First-principles data

GGA-PBE run on PdZn in R-3m, neutral zinc on the palladium site, Pd-rich limit, 32-atom supercell (remark: doubtful: it includes the strain energy of another functional's geometry) finished: defect formation energy = 1.14 eV
GGA-PBEsol run on IrLaSi3 in I4mm, neutral lanthanum vacancy, 25 atoms per supercell, pure elements as reference finished: defect formation energy = 4.78 eV
GGA-PBE run on Al2As3Ga, (100) surface slab, ~10 Å slab cut parallel to the {110} planes of the cubic parent structure finished: calculated smallest direct gap = 1.244 eV
GGA-PBEsol run on 2H-gallium antimonide, (11-20) facet, thickness t = 8.6 Å finished: ionization potential = 4.80 eV [expt.: GaSb (F-43m): ionisation energy = 4.71 eV (photothreshold)]